Computed values

With DFT (r2SCAN), we obtain for La3Bi2Se (P-3m1) a formation energy from the elements of -1.61 eV atom⁻¹.

With PET-OMAD-S (machine-learned potential), we obtain for Sc4P2SeS (C2/c) a formation energy from the elements of -1.78 eV atom⁻¹.

Calculations on Nb2Cu (I4/mcm) with hybrid DFT (HSE06) (remark: doubtful: it includes the strain energy of another functional's geometry) yield a formation energy from the elements of 0.16 eV atom⁻¹.

Calculations on BaIrRhGa5 (C2/m) with MACE-MPA-0 (machine-learned potential) yield a formation energy from the elements of -0.53 eV atom⁻¹.

With PET-MAD-S 1.6 (machine-learned potential), we obtain for Ag3Au3Sn4Sb4 (P-1) a formation energy from the elements of 0.02 eV atom⁻¹.

With DFT (r2SCAN), we obtain for Li2CdSiTe2Se2 (C2) a formation energy from the elements of -0.79 eV atom⁻¹.

Calculations on Al2B6P2Sb5As (Cm) with DFT (PBEsol) yield a formation energy from the elements of 0.31 eV atom⁻¹.

Calculations on CsLiAg2Br4 (I222) with DFT (r2SCAN) yield a formation energy from the elements of -1.26 eV atom⁻¹.

Calculations on Sr2SnSb2 (P4/mbm) with MS-B86bl (remark: doubtful: it includes the strain energy of another functional's geometry) yield a formation energy from the elements of -0.73 eV atom⁻¹.

With DFT (r2SCAN), we obtain for TiWRu3Co2Ni (I212121) a formation energy from the elements of -0.12 eV atom⁻¹.

With DFT (r2SCAN), we obtain for Sc4Co2Au (R-3m) a formation energy from the elements of -0.34 eV atom⁻¹.

With DFT (r2SCAN), we obtain for Y6P2Sb3As (Cm) a formation energy from the elements of -1.61 eV atom⁻¹.

With SevenNet-l3i5 (machine-learned potential), we obtain for Rb2Sb2Al2O7 (P-3m1) a formation energy from the elements of -2.16 eV atom⁻¹.

With SG4, we obtain for Cu2HgGeTe2S2 (Pmn2_1) (remark: doubtful: it includes the strain energy of another functional's geometry) a formation energy from the elements of -0.13 eV atom⁻¹.

With WC, we obtain for WIr3 (Pm-3m) (remark: doubtful: it includes the strain energy of another functional's geometry) a formation energy from the elements of -0.28 eV atom⁻¹.

With rev-vdW-DF2, we obtain for HfZr2S6 (P-31m) a formation energy from the elements of -1.72 eV atom⁻¹.